Simulation summary

Within PET-OMat-S+D3(BJ) (machine-learned potential), CsRb3Sn4Bi4 (Cm) is found to have a bulk modulus K of 21 GPa.
Within PET-MAD-S 1.6 (machine-learned potential), Zr4PtCu (I422) is found to have a bulk modulus K of 107 GPa.
Within EAM (force field), WCo2Al (P4/mmm) is found to have a bulk modulus K of 132 GPa.
Ti4Co5Ag (P4/mmm) was studied in PBEsol, where its bulk modulus K equals 186 GPa.